DFT results

Within GGA-PBEsol, K3LaBr6 (space group R-3) is found to have a ΔH_f of -2.0 eV per atom. Within HSE06, Cs2LiAgCl4 (space group P4mm) is found to have a ΔH_f of -1.7 eV per atom. Within GGA-PBEsol, Cd1 Hg1 S4 Zn2 (space group No. 6) is found to have a ΔH_f of -0.6 eV per atom. Within MS1, Nb1 Pd1 Si1 (space group No. 62) (remark: doubtful: it includes the strain energy of another functional's geometry) is found to have a ΔH_f of -0.7 eV per atom. Within GGA-PBEsol, Ta3V2Re6Si (space group Cmmm) is found to have a ΔH_f of -0.3 eV per atom. Within r2SCAN+D3(BJ), an atomically thin sheet of Hf2 S1 Se3 (space group No. 10) (1-layer) is found to have a ΔH_f of -1.6 eV per atom. Pt2 Si2 Zr1 (space group No. 129) was studied in HSE06 (remark: doubtful: it includes the strain energy of another functional's geometry), where its ΔH_f equals -1.1 eV per atom. Ir8Mg5CdSi2 (space group Amm2) was studied in MACE-MPA-0 (machine-learned potential), where its ΔH_f equals -0.4 eV per atom. Ga1 Rh3 (space group No. 139) was studied in r²SCAN, where its ΔH_f equals -0.4 eV per atom. Ag1 Ga2 Pt2 (space group No. 127) was studied in optB88-vdW (remark: doubtful: it includes the strain energy of another functional's geometry), where its ΔH_f equals -0.4 eV per atom. C3 Ta1 Ti2 (space group No. 164) was studied in SevenNet-0 (machine-learned potential), where its ΔH_f equals -0.9 eV per atom. Al1 Co6 Fe4 Ga1 (space group No. 12) was studied in OFR2 (remark: doubtful: it includes the strain energy of another functional's geometry), where its ΔH_f equals -0.2 eV per atom. Ba1 Si1 Sn1 Sr1 Zn2 (space group No. 156) was studied in vdW-DF2 (remark: doubtful: it includes the strain energy of another functional's geometry), where its ΔH_f equals -0.5 eV per atom. Within MACE-MPA-0 (machine-learned potential), Ba4 Ge1 Mg4 Si3 (space group No. 6) is found to have a ΔH_f of -0.4 eV per atom. Ru5 Ta1 Ti4 (space group No. 123) was studied in AM05 (remark: doubtful: it includes the strain energy of another functional's geometry), where its ΔH_f equals -0.7 eV per atom. Within GGA-PBEsol, Cu2 Mo2 Ni1 Pt6 W1 (space group No. 38) is found to have a ΔH_f of -0.3 eV per atom. Within r²SCAN, CaZn2Sb2 (space group Amm2) (remark: doubtful: it includes the strain energy of another functional's geometry) is found to have a ΔH_f of -0.5 eV per atom. Within r²SCAN, LiGaMn2O6 (space group R3) is found to have a ΔH_f of -2.1 eV per atom. HfPdSi (space group P-62m) was studied in r²SCAN, where its ΔH_f equals -0.9 eV per atom. Within r²SCAN, Ni2AuCuSn4 (space group P-3m1) is found to have a ΔH_f of -0.2 eV per atom. Mg1 S3 Te1 Zn3 (space group No. 6) was studied in PET-OMat-S (machine-learned potential), where its ΔH_f equals -0.8 eV per atom. Ir1 Rh1 Si1 Zn1 (space group No. 216) was studied in LDA (remark: doubtful: it includes the strain energy of another functional's geometry), where its ΔH_f equals -0.6 eV per atom. Ca1 O2 Sb2 Se3 Sr1 (space group No. 8) was studied in r²SCAN, where its ΔH_f equals -1.7 eV per atom. Within r²SCAN, As1 Ni2 Se2 (space group No. 194) (remark: doubtful: it includes the strain energy of another functional's geometry) is found to have a ΔH_f of -0.3 eV per atom.